Within r2SCAN+rVV10, a single Ni atom adsorbed on Al(110) (remark: the adatom is metastable, as it's lower once it enters or rearranges the surface) is found to have an adatom–Al bond length (shortest) at the most stable site of 2.27 Å, a vertical adatom height in the most favourable adsorption site, referenced to the clean surface's outermost atom of 0.75 Å, a Bader charge in the most favourable adsorption site of -2.39 e and an absolute Hirshfeld spin moment of the adatom at its most stable site of 0.00 μ_B.